Compound; Symmetry; System; Method; Remark; Result
reaction Ni(tmeda)(CH3)Cl* → Ni(tmeda)Cl* + CH3* on Al-terminated NiAl(100); -; tmeda: tetramethylethylenediamine; optB88-vdW//rev-vdW-DF2; "the same calculation in rev-vdW-DF2 missed its lab check; a bond is so stretched that an adsorbate may be little more than its pieces; the saddle has no imaginary mode on a rigid slab"; activation energy (Ea) relative to the adsorbed reactant state 0.32 eV
bare amorphous InGaZnO4; -; "C atom (in C5HF6O2; bonded to O and 2 C; one of 2 alike) of reacted hexafluoroacetylacetone (enol) (split into C5HF6O2 (on In and Zn) and H (on O)), coverage 0.86 per nm²"; PBEsol ΔSCF on r2SCAN+rVV10 geometries; "not checked against measurements; one small patch, and a learned potential made the glass; other products may be lower; less sure, as electrons probably drifted into a level that the hole pulls down"; core-level C 1s binding-energy shift (relative to C bonded to O and 2 C in gaseous Hhfac, a mean over 2 such atoms) -1.13 eV
α-Al2O3; R-3c; C on Al's site next to Si on Al's site, charge -1, C1 symmetry; HSE06 at r2SCAN's lattice; -; "mean separation of the defect's carbon atom from 2 neighbouring oxygen atoms 1.416 angstrom; mean separation of the defect's silicon atom from 3 neighbouring oxygen atoms 1.614 angstrom"
gas-phase reaction Ru(CO)4(CNMe) → Ru(CO)4 + CNMe; -; CNMe: methyl isocyanide; a collision-limit estimate on r2SCAN-D4//PBE0-D3(BJ); not checked against measurements; "log10 of an upper bound on the high-pressure rate constant in s⁻¹ at 200 °C -0.1; log10 of an upper bound on the high-pressure rate constant in s⁻¹ at 300 °C 3.1; log10 of an upper bound on the high-pressure rate constant in s⁻¹ at 400 °C 5.4"